Calculated properties

With r2SCAN meta-GGA, we obtain for reedmergnerite (NaSi<sub>3</sub>BO<sub>8</sub>) a B–O nearest-neighbor distance of 1.45 Å, a Si–O nearest-neighbor distance of 1.59 Å and a Na–O nearest-neighbor distance of 2.36 Å.
With r2SCAN+U, we obtain for ZnCrF6 [R-3] a Cr–F nearest-neighbor distance of 1.83 Å and a Zn–F nearest-neighbor distance of 2.02 Å.
Calculations on lithium iron nitride (Li<sub>3</sub>FeN<sub>2</sub>) [Ibam, #72] with r2SCAN meta-GGA yield a Fe–N nearest-neighbor distance of 1.95 Å and a Li–N nearest-neighbor distance of 2.09 Å.
With r2SCAN meta-GGA, we obtain for MgZnSeS [R3m, #160] a Zn–S nearest-neighbor distance of 2.34 Å, a Mg–S nearest-neighbor distance of 2.44 Å and a Zn–Se nearest-neighbor distance of 2.46 Å.
With r2SCAN+U, we obtain for LiU3O8 [Amm2] a Li–O nearest-neighbor distance of 2.05 Å and a U–O nearest-neighbor distance of 2.12 Å.
Calculations on barium metavanadate (BaV<sub>2</sub>O<sub>6</sub>) [C2/m, #12] with r2SCAN meta-GGA yield a V–O nearest-neighbor distance of 1.62 Å and a Ba–O nearest-neighbor distance of 2.63 Å.
Calculations on Sr<sub>6</sub>YGa(BO<sub>3</sub>)<sub>6</sub> [R-3, #148] with r2SCAN meta-GGA yield a B–O nearest-neighbor distance of 1.36 Å, a Ga–O nearest-neighbor distance of 1.99 Å, an Y–O nearest-neighbor distance of 2.27 Å and a Sr–O nearest-neighbor distance of 2.53 Å.
With r2SCAN meta-GGA, we obtain for NiV<sub>4</sub>S<sub>8</sub> [C2/m, #12] a V–S nearest-neighbor distance of 2.31 Å and a Ni–S nearest-neighbor distance of 2.40 Å.
With r2SCAN+U, we obtain for CaCrF<sub>4</sub> [I4/mcm, #140] a Cr–F nearest-neighbor distance of 1.98 Å and a Ca–F nearest-neighbor distance of 2.35 Å.
With r2SCAN meta-GGA, we obtain for iron ditelluride (FeTe<sub>2</sub>) [Pa-3, #205] a Fe–Te nearest-neighbor distance of 2.77 Å.
Calculations on GdAgSe<sub>2</sub> [I4<sub>1</sub>md, #109] with r2SCAN+rVV10 yield a Gd–Se nearest-neighbor distance of 2.85 Å and an Ag–Se nearest-neighbor distance of 2.86 Å.
With r2SCAN meta-GGA, we obtain for K<sub>2</sub>PtS<sub>2</sub> [Immm, #71] a Pt–S nearest-neighbor distance of 2.37 Å and a K–S nearest-neighbor distance of 3.26 Å.
Calculations on cotunnite-type barium fluoride with r2SCAN meta-GGA yield a Ba–F nearest-neighbor distance of 2.60 Å.
Calculations on Ca<sub>5</sub>Nb<sub>4</sub>O<sub>15</sub> [P-3m1, #164] with r2SCAN meta-GGA yield a Nb–O nearest-neighbor distance of 1.86 Å and a Ca–O nearest-neighbor distance of 2.33 Å.
With r2SCAN+U, we obtain for BiCr3(BO3)4 [R32] a B–O nearest-neighbor distance of 1.37 Å, a Cr–O nearest-neighbor distance of 1.95 Å and a Bi–O nearest-neighbor distance of 2.40 Å.
Calculations on MgCdS<sub>2</sub> [Cm, #8] with r2SCAN meta-GGA yield a Mg–S nearest-neighbor distance of 2.44 Å and a Cd–S nearest-neighbor distance of 2.54 Å.
Calculations on HgZn<sub>2</sub>Se<sub>3</sub> [Cc, #9] with r2SCAN+rVV10 yield a Zn–Se nearest-neighbor distance of 2.43 Å and a Hg–Se nearest-neighbor distance of 2.65 Å.
Calculations on YbIn<sub>2</sub> [P6<sub>3</sub>/mmc, #194] with r2SCAN meta-GGA yield a nearest-neighbour spacing d(In–In) of 2.91 Å and an Yb–In nearest-neighbor distance of 3.22 Å.
With r2SCAN meta-GGA, we obtain for BiGaO<sub>3</sub> [P4mm, #99] a Ga–O nearest-neighbor distance of 1.82 Å and a Bi–O nearest-neighbor distance of 2.31 Å.
Calculations on MnRhP [P-62m] with r2SCAN meta-GGA yield a Rh–P nearest-neighbor distance of 2.34 Å and a Mn–P nearest-neighbor distance of 2.54 Å.
Calculations on Ba2ZnS3 [Pnma] with r2SCAN+rVV10 yield a Zn–S nearest-neighbor distance of 2.31 Å and a Ba–S nearest-neighbor distance of 3.14 Å.
With r2SCAN meta-GGA, we obtain for InIrO<sub>4</sub> [P2<sub>1</sub>/c, #14] an Ir–O nearest-neighbor distance of 1.94 Å and an In–O nearest-neighbor distance of 2.11 Å.
With r2SCAN meta-GGA, we obtain for Ca<sub>2</sub>NI [P6<sub>3</sub>/mmc, #194] a Ca–N nearest-neighbor distance of 2.50 Å and a Ca–I nearest-neighbor distance of 3.28 Å.
With r2SCAN meta-GGA, we obtain for Al<sub>4</sub>As<sub>2</sub>O<sub>9</sub> [Pbam, #55] an Al–O nearest-neighbor distance of 1.71 Å and an As–O nearest-neighbor distance of 1.82 Å.
With r2SCAN meta-GGA, we obtain for BaAgGaF<sub>6</sub> [P312, #149] a Ga–F nearest-neighbor distance of 1.90 Å, an Ag–F nearest-neighbor distance of 2.42 Å and a Ba–F nearest-neighbor distance of 2.62 Å.
Calculations on LiLa(CO<sub>3</sub>)<sub>2</sub> [C2/c, #15] with r2SCAN meta-GGA yield a C–O nearest-neighbor distance of 1.27 Å, a Li–O nearest-neighbor distance of 1.87 Å and a La–O nearest-neighbor distance of 2.52 Å.
With r2SCAN+rVV10, we obtain for BaCaTe<sub>4</sub> [P4/nbm, #125] a nearest-neighbour spacing d(Te–Te) of 2.79 Å, a Ca–Te nearest-neighbor distance of 3.31 Å and a Ba–Te nearest-neighbor distance of 3.56 Å.
With r2SCAN meta-GGA, we obtain for magnesium metavanadate (MgV<sub>2</sub>O<sub>6</sub>) [C2/c, #15] a V–O nearest-neighbor distance of 1.64 Å and a Mg–O nearest-neighbor distance of 2.05 Å.
With r2SCAN meta-GGA, we obtain for SrBr2·H2O [Pnma] an O–H nearest-neighbor distance of 0.97 Å, a Sr–O nearest-neighbor distance of 2.66 Å and a H–Br nearest-neighbor distance of 2.71 Å.
With r2SCAN meta-GGA, we obtain for D019 Mg<sub>3</sub>Sn a nearest-neighbour spacing d(Mg–Mg) of 3.12 Å and a Mg–Sn nearest-neighbor distance of 3.14 Å.
Calculations on GdPdSb<sub>2</sub> [P4/nmm, #129] with r2SCAN meta-GGA yield a Pd–Sb nearest-neighbor distance of 2.69 Å, a nearest-neighbour spacing d(Sb–Sb) of 3.13 Å and a Gd–Sb nearest-neighbor distance of 3.26 Å.
With r2SCAN meta-GGA, we obtain for BiCu<sub>2</sub>F<sub>6</sub> [C2/m, #12] a Cu–F nearest-neighbor distance of 1.95 Å and a Bi–F nearest-neighbor distance of 2.29 Å.